Simulation summary

freestanding HfO₂ membrane with (010) faces and 6 cation layers, derived from the antipolar orthorhombic Pbca polymorph, Miller indices referred to a 10.0 × 5.2 × 5.0 Å cell, NH substituted for O, 2 per 50 Å² surface cell on each side by r2SCAN on r2SCAN+rVV10 geometries (remark: not checked against measurements) → surface energy σ (mean of both faces, relative to the crystal and free NH3 and H2O at 0 K) 2.53 J/m2, energy measured from bulk monoclinic (P21/c) and reservoirs of free NH₃ and H₂O at 0 K 706.3 meV per cation, E_rel of the parent crystal (reference: bulk monoclinic P21/c) 44.1 meV per cation